1. SiGeSb2Se6 (R-3), R-3 order with 100% unlike pairs: r2SCAN+D3(BJ) volume 26.5 A^3/atom
2. GaBi (I4/m): r²SCAN ρ 8.856 g/cm^3, average nearest-neighbor distance ⟨d_NN⟩ 2.906 angstrom, length of lattice vector a 11.36 angstrom, lattice parameter c 3.238 angstrom, average Ga-site bond length (9 nearest neighbors) 3.042 angstrom